The (10-10) surface of Zr3CN2 (P-3m1) (8.5 Å film) was studied in PBEsol, where its surface energy equals 2.94 J/m2. Within LDA, VSn<sub>3</sub>O<sub>8</sub> (Immm) is found to have a largest spin moment on one atom of 0.933 μB. Ta<sub>3</sub>Br<sub>8</sub> (P-3m1) was studied in PBE+D3(BJ), where its lattice constant a equals 7.035 Å, its lattice constant c equals 12.98 Å, its density equals 7.056 g/cm³, its mean distance to the nearest neighbour equals 2.625 Å and its mean spacing of the layers equals 6.491 Å. Within HSE06@PBE, a sheet of SnPtS2Se2 (P2/m) (2 layers) is found to have an ionization potential of 5.96 eV. Within PBE0, Al<sub>2</sub>In<sub>2</sub>P<sub>2</sub>AsSb (Pmm2) (remark: doubtful: it includes the strain energy of another functional's geometry) is found to have an energy of mixing from In4P2AsSb and Al4P2AsSb in the Pmm2 structure of 10.29 meV/atom. Within PBEsol, the (0001) face of Mo<sub>3</sub>TlSe<sub>3</sub> (P6<sub>3</sub>/m) (d<sub>slab</sub> = 4.5 Å) is found to have a mean distance to the nearest neighbour of 2.589 Å, a distance between the film's outermost nuclei of 2.373 Å and a shortest distance between two atoms of 2.511 Å. Within r2SCAN, a neutral missing zinc atom (site 1 of 2) in MgZn<sub>2</sub>O<sub>3</sub> (P6<sub>3</sub>mc) (48-atom simulation cell) is found to have a net spin moment of the cell of 1.978 μB and a largest spin moment on one atom of 0.426 μB. Sc<sub>2</sub>InN<sub>3</sub> (C2/m) was studied in PBE, where its lattice constant a equals 16.78 Å, its lattice constant b equals 3.253 Å and its lattice constant c equals 5.596 Å.